DFT results

Calculations on tricarbonyl(trimethylenemethane)ruthenium adsorbed on a full inhibitor layer of benzenethiol (bound by PhSH → C6H5* + S* + ½ H2; 1.9 per nm²) on bare ruthenium(0001) (1.57 nm² periodic slab model) with transition-state theory on r²SCAN+rVV10 (remark: not checked against measurements; it binds more strongly between the inhibitors; rates may be too high at low temperature; with estimated vibrations) yield an Arrhenius activation energy of molecular desorption at 250 °C of 0.52 eV, a log₁₀ of the Arrhenius prefactor for desorption of the intact molecule, in s⁻¹, at 250 °C of 17.6, a log10 k_des (k_des in s⁻¹) for desorption of the intact molecule at 150 °C of 11.3 and a log10 k_des (k_des in s⁻¹) for desorption of the intact molecule at 250 °C of 12.5.